DFT results

## hexagonal HfB₂, Na_Hf center, 1 out of 8
HSE results
DOS near EF (about ±0.4 eV): 0.113 states/eV per atom

## Nb₃MoNi₂Cu₂ in P4mm, #99
r²SCAN results
DOS near EF (about ±0.4 eV): 0.903 states/eV per atom

## Ba₂Ag in P31m, #157, Cd_Ag center (site 1 of 2), 1 out of 9
mBEEF results
DOS near EF (about ±0.4 eV): 1.159 states/eV per atom

## Zr3RuRh2 in P4/mmm, Pd substituting for Ru, 1 in 4
DFT-LDA results
DOS near EF (about ±0.4 eV): 0.869 states/eV per atom